Q: What does MS1 give for LaNaSe4Sr2 (P2/m) ((001) plane strained biaxially by -1.5%)?
A: The strain energy is 3.659 meV/atom and the mean biaxial stress (tension positive) is -1.205 GPa.

Q: What does PET-OMAD-S (machine-learned potential) give for B2O6PbSn (R-3) (ε_[0001] = +1%, uniaxial)?
A: The strain energy is 0.245 meV/atom and the σ (uniaxial, tension positive) is 0.691 GPa.